Computed values

Within LAK on r²SCAN geometries, an O atom (bonded to 3 In and 1 Ga; 3.50 Å from the defect) at an O vacancy (charge +2; the missing O was bonded to 2 In and 2 Zn; nearest metals Zn at 2.2 Å, Zn at 2.4 Å, In at 2.5 Å, In at 2.7 Å and Ga at 2.9 Å) in amorphous oxide with a metal composition of In:Ga:Zn = 2:1:1 (remark: such values missed their lab check; a learned potential made the glass; includes a lasting rearrangement of the glass) is found to have a NQCC C_Q for ¹⁷O of 2.10 MHz.
Within DFT-r2SCAN, an O atom (bonded to 3 In; 2.75 Å from the defect) at an O vacancy holding one H (charge +1; as H on metal; the missing O was bonded to 1 In and 3 Ga; nearest metals Ga at 2.0 Å, Ga at 2.3 Å, Ga at 2.4 Å, In at 2.5 Å and Ga at 3.7 Å) in InGaZnO₄ (amorphous) (remark: such values missed their lab check; a learned potential made the glass) is found to have a NQCC C_Q for ¹⁷O of 4.42 MHz and an EFG asymmetry parameter η of 0.54.
Within HSE06 on r²SCAN geometries, an O atom (bonded to 1 In, 2 Ga and 1 Zn; 3.13 Å from the defect) at interstitial H (charge -1; as H on metal; nearest metals In at 1.9 Å, In at 2.0 Å, Zn at 2.5 Å, Ga at 2.7 Å and Zn at 3.1 Å) in amorphous oxide with a metal composition of In:Ga:Zn = 2:2:1 (remark: such values missed their lab check; a learned potential made the glass; usually not the lowest form at this charge; includes a lasting rearrangement of the glass) is found to have a NQCC C_Q for ¹⁷O of -2.44 MHz.
An O atom (bonded to 2 In, 1 Ga and 1 Zn; 3.74 Å from the defect) at interstitial H (charge -1; as a hydroxyl; nearest metals Ga at 2.5 Å, Zn at 2.6 Å, Zn at 2.6 Å, In at 2.6 Å and Zn at 2.7 Å) in amorphous oxide with a metal composition of In:Ga:Zn = 1:1:4 was studied in LAK on r²SCAN geometries (remark: such values missed their lab check; a learned potential made the glass; it may ionize in a larger cell; metals trap two of the electrons, and in HSE06 such forms are almost never as stable as charge +1), where its NQCC C_Q for ¹⁷O equals 1.86 MHz.
An O atom (bonded to 2 In and 1 Zn; 3.70 Å from the defect) at interstitial H (charge +1; as a hydroxyl; nearest metals Zn at 2.4 Å, Zn at 2.4 Å, Zn at 2.6 Å, Zn at 2.7 Å and Zn at 2.7 Å) in amorphous In-Zn oxide (In:Zn = 1:5) was studied in LAK on r²SCAN geometries (remark: such values missed their lab check; a learned potential made the glass), where its NQCC C_Q for ¹⁷O equals -4.55 MHz.
An O atom (bonded to 2 In and 2 Zn at 1.94 to 2.07 Å) in amorphous oxide with a metal composition of In:Ga:Zn = 1:1:2 (melt-quench model no. 4, without defects) was studied in HSE06 on r²SCAN geometries (remark: such values missed their lab check; a learned potential made the glass), where its NQCC C_Q for ¹⁷O equals -1.65 MHz.
An O atom (bonded to 3 In and 1 Ga at 1.86 to 2.41 Å) in amorphous oxide with a metal composition of In:Ga:Zn = 3:2:1 (melt-quench model no. 2, without defects) was studied in LAK on r²SCAN geometries (remark: such values missed their lab check; a learned potential made the glass), where its NQCC C_Q for ¹⁷O equals -2.80 MHz.
Within DFT-r2SCAN, an O atom (bonded to 3 Zn; 3.41 Å from the defect) at an O vacancy (charge 0; the missing O was bonded to 1 In and 3 Zn; nearest metals Zn at 1.7 Å, In at 1.9 Å, Zn at 1.9 Å, Zn at 2.2 Å and Zn at 3.0 Å) in amorphous In-Zn oxide (In:Zn = 1:3) (remark: such values missed their lab check; a learned potential made the glass; it may ionize in a larger cell) is found to have a NQCC C_Q for ¹⁷O of 4.34 MHz and an EFG asymmetry parameter η of 0.69.
Within LAK on r²SCAN geometries, an O atom (bonded to 1 In, 1 Ga and 2 Zn at 1.97 to 2.19 Å) in amorphous In-Ga-Zn oxide (In:Ga:Zn = 2:1:2) (defect-free, quenched sample 3) (remark: such values missed their lab check; a learned potential made the glass) is found to have a NQCC C_Q for ¹⁷O of 3.50 MHz.
Within r²SCAN with semicore states, an O atom (bonded to 3 In and 1 Zn at 2.04 to 2.18 Å) in amorphous oxide of In and Zn in the atomic ratio 5:1 (melt-quench model no. 1, without defects) (remark: such values missed their lab check; a learned potential made the glass; the sign means little, as η is near 1) is found to have a NQCC C_Q for ¹⁷O of 0.92 MHz.
An O atom (bonded to 1 Ga and 2 Zn; 3.01 Å from the defect) at interstitial H (charge +1; as a hydroxyl; nearest metals Zn at 2.6 Å, Zn at 2.7 Å, Zn at 2.8 Å, Zn at 3.0 Å and Zn at 3.0 Å) in amorphous oxide of Ga and Zn in the atomic ratio 1:5 was studied in LAK on r²SCAN geometries (remark: such values missed their lab check; a learned potential made the glass; includes a lasting rearrangement of the glass), where its NQCC C_Q for ¹⁷O equals 4.65 MHz.
Within DFT-r2SCAN, an O atom (bonded to 2 In and 1 Ga; 3.17 Å from the defect) at an O vacancy (charge +2; the missing O was bonded to 1 In, 1 Ga and 1 Zn; nearest metals Zn at 2.2 Å, In at 2.2 Å, Ga at 2.3 Å, Zn at 3.3 Å and In at 3.4 Å) in amorphous oxide with a metal composition of In:Ga:Zn = 4:2:3 (remark: such values missed their lab check; a learned potential made the glass) is found to have a NQCC C_Q for ¹⁷O of 5.35 MHz and an EFG asymmetry parameter η of 0.21.
Within LAK on r²SCAN geometries, an O atom (bonded to 1 In and 2 Ga; 2.89 Å from the defect) at an O vacancy (charge 0; the missing O was bonded to 1 In, 1 Ga and 2 Zn; nearest metals Ga at 1.7 Å, Zn at 1.8 Å, Zn at 1.9 Å, In at 2.6 Å and Ga at 3.3 Å) in amorphous In-Ga-Zn oxide (In:Ga:Zn = 3:1:2) (remark: such values missed their lab check; a learned potential made the glass) is found to have a NQCC C_Q for ¹⁷O of 5.57 MHz.
An O atom (bonded to 3 In; 2.97 Å from the defect) at an O vacancy holding two H (charge 0; as two H on metals; the missing O was bonded to 3 In and 1 Ga; nearest metals Ga at 1.8 Å, In at 2.3 Å, In at 2.7 Å, In at 2.7 Å and In at 3.4 Å) in amorphous oxide with a metal composition of In:Ga:Zn = 3:1:1 was studied in DFT-r2SCAN (remark: such values missed their lab check; a learned potential made the glass), where its NQCC C_Q for ¹⁷O equals 4.78 MHz and its EFG asymmetry parameter η equals 0.43.
An O atom (bonded to 3 In and 1 Zn; 3.92 Å from the defect) at interstitial H (charge +1; as a hydroxyl; nearest metals Zn at 2.4 Å, In at 2.5 Å, In at 2.8 Å, In at 3.0 Å and In at 3.1 Å) in amorphous oxide with a metal composition of In:Ga:Zn = 5:1:3 was studied in DFT-r2SCAN (remark: such values missed their lab check; a learned potential made the glass), where its NQCC C_Q for ¹⁷O equals -2.64 MHz and its EFG asymmetry parameter η equals 0.73.
An O atom (bonded to 3 In; 3.39 Å from the defect) at an O vacancy (charge 0; the missing O was bonded to 3 In; nearest metals In at 1.7 Å, In at 2.0 Å, In at 2.6 Å, In at 3.8 Å and In at 3.8 Å) in In₂O₃ (amorphous) was studied in LAK on r²SCAN geometries (remark: such values missed their lab check; a learned potential made the glass; it may ionize in a larger cell), where its NQCC C_Q for ¹⁷O equals 2.79 MHz.